{"formula": "pre-reaction complex of the gas-phase ligand exchange HfH3(CH3O) + AlH3 → HfH4 + AlH2(CH3O)", "case": "singlet", "xc": "ωB97X-D3(BJ)", "H-Al Mayer bond order (additional bond between the two reactants)": 0.61, "total Hirshfeld charge on the first reactant's atoms [e]": -0.07}